r2SCAN+rVV10 predicts that TaAs(001) (I41md) grown on TeO2(100) (P41212) has a dipole-induced potential shift at the interface of 0.07 eV.
r2SCAN with spin–orbit coupling predicts that orthorhombic IrFe2 (Cmcm) has a m_orb(Ir) for M ∥ b of 0.117 Bohr magnetons and an iridium orbital moment m_orb for S ∥ c of 0.122 Bohr magnetons.
r2SCAN meta-GGA gives the 193Ir Mössbauer spectrum of Nb3RuIr2 (Cmmm) a quadrupolar splitting for Ir of 1.43 mm/s, a Vzz(Ir) of 9.24 ×10²¹ V/m² and an EFG asymmetry (Ir) of 0.00.
r2SCAN with spin–orbit coupling gives p-type carriers in rhombohedral Cd4HgTe5 (R3m) (remark: The undoped crystal's own electrons and holes change the coefficient by 10 μV/K or more up to 10¹⁸ per cm³ at 600 K and up to 10¹⁹ at 900 K, and the second set's often at heavier doping and lower temperature too. Those values, of which some even have their sign reversed, hang on the gap, and on giving electrons and holes the same relaxation time. r2SCAN usually makes a gap too narrow. HSE06 gives these bands a gap of 0.75 eV) a Seebeck coefficient at 300 K and a carrier concentration of 1e+21 cm⁻³ of 27 uV/K.